First-principles data

(001)-(2×1) surface of Si, clean away from the reaction site, reaction Si2H5* → SiH(SiH3)* + H* (decomposition of an adsorbed fragment; the group's H moves to a surface Si atom that is two bonds from its site, and its Si atom bonds to a surface Si atom that is two bonds from its site) at the two atoms of one dimer (Si-Si2H5 and Si-H), 2.36 nm² supercell by transition-state theory on RPBE//r2SCAN+rVV10 (remark: r2SCAN+rVV10 missed its lab check on barriers; a bare dimer is flat rather than buckled in some state; a lower path may exist; other bonds change too; the reference surface relaxed to a lower form) -> log k (base 10, s⁻¹), 400 °C 6.3
gaseous AsO2(OH), name: hydroxodioxoarsenic by binary-encounter-Bethe (BEB) theory on Hartree-Fock orbitals with an ωB97M-V threshold (remark: this method missed its lab check) -> maximum total EI cross section 6.87 Å²
a-In–Ga–Zn–O with cation ratio In:Ga:Zn = 3:1:2, O atom (bonded to 2 In and 1 Ga; 3.34 Å from the defect) at an O vacancy with one H 4.0 Å away (charge -1; as H on metal; the missing O was bonded to 2 In and 2 Zn; the metals nearest to the vacant site are In at 1.3 Å, In at 1.7 Å, In at 2.8 Å, Zn at 3.8 Å and Ga at 3.8 Å) by r2SCAN (remark: such values missed their lab check; a learned potential made the glass; metals trap two of the electrons, and in HSE06 such forms are almost never as stable as charge +1) -> electric quadrupole coupling constant C_Q of the O-17 nucleus 4.93 MHz, electric field gradient asymmetry parameter 0.57
polar orthorhombic (Pca21) Hf0.5Zr0.5O2 with Sr on 3.12% of the cation sites and compensating vacancies on 1.56% of the O sites, in-plane lattice fixed to the polar phase's (001) plane at -2% biaxial strain, most stable orientation of this phase, one Zr16Hf15SrO63 special quasirandom structure by LDA (remark: not checked against measurements) -> energy relative to the polar o-phase (Pca2_1) film -24.5 meV per formula unit
Si-H bond scission in Si(SiH3)F2-H by F⁻ and NH4⁺ in aqueous solution (model of silicon), 3 extra explicit H2O, [preassociated etchant] = 1 M, associative alternative to the lowest-energy path found by ωB97M-V/C-PCM//B3LYP-D4 (remark: this method missed its lab check; rough, as a constrained structure stands in for a saddle) -> Gibbs energy of activation at 25 °C taken as the largest increase from the reactants or any preceding minimum 88.0 kJ/mol
clean Ag(111), ordered monolayer of the alkyne C8H6 (R-C≡CH → RCC* + ½ H2, R = phenyl), 2-molecule cell, 3.97 molecules/nm² by rev-vdW-DF2 -> mean number of surface anchoring bonds 3 per molecule, mean C_ads–Ag_surf bond length 2.29 Å
bare GaAs(110), band of the antisymmetric Mo-O stretch of O bonded to Ga and Mo (one mode per cell) at the reacting site after the step MoO2Cl2 → MoO2Cl* + Cl*, 1.4 nm² cell by r2SCAN+rVV10 (remark: the product may have lower forms) -> bond length averaged over the stretching bonds 1.729 Å, k_∥ (Cartesian, interatomic, along the bond) 37.0 eV/Å²
gaseous Ru(CH2CHCHCH2)(SiH2Cl)Cl(CO)2 by ωB97X-D3(BJ) -> μ 6.41 D
amorphous In-Zn mixed oxide with a molar In-to-Zn ratio of 1:1, O atom (bonded to 3 In and 1 Zn; 3.33 Å from the defect) at interstitial H (charge -1; as a hydroxyl; nearest metals In at 2.5 Å, In at 2.7 Å, In at 2.8 Å, In at 2.8 Å and In at 3.1 Å) by HSE06 on r2SCAN geometries (remark: such values missed their lab check; a learned potential made the glass; it may ionize in a larger cell; metals trap two of the electrons, and in HSE06 such forms are almost never as stable as charge +1) -> electric quadrupole coupling constant C_Q of the O-17 nucleus -2.98 MHz
3C-carborundum, interstitial Cr, defect conc. 1E20/cm3, q = +1, 5 unpaired e⁻, excl. free-carrier scattering by PBEsol (partly with r2SCAN force constants) + T-matrix and Boltzmann transport (remark: the same calculation in r2SCAN missed its lab check on dopants that give free carriers; the defect's scattering is probably a little low; leaves out scattering by the defect's spin or reorientation; may not be converged in the phonon mesh) -> k_L (T = 300 K, boundary scattering length 20 nm) 26.6 W/(m·K), k_L (T = 300 K, boundary scattering length 100 nm) 54.7 W/(m·K), k_L (T = 300 K, boundary scattering length 1000 nm) 97.1 W/(m·K)
(CH3)2NNH2(ads) → N(CH3)2(ads) + NH2(ads) on Pt(111) by rev-vdW-DF2 (remark: this method missed its lab check; no saddle was found on the path) -> forward barrier on the proposed reaction coordinate, measured from the adsorbed reactant 0.59 eV, top of the proposed energy profile, with the gas-phase reactant as the zero of energy -1.15 eV
near-interfacial V_O defect with one S atom added, a-SiO2 on a-InGaZnO4, 1.3 Å into the a-InGaZnO4 from interface 1 by HISS (remark: one site in one model; a metastable level in HSE06; the glass itself may hold the carrier; includes a wider rearrangement of the stack; an unsure charge correction; the same calculation in HSE06 missed its lab check) -> +4/+3 trap level above the valence band edge of amorphous InGaZnO4 2.96 eV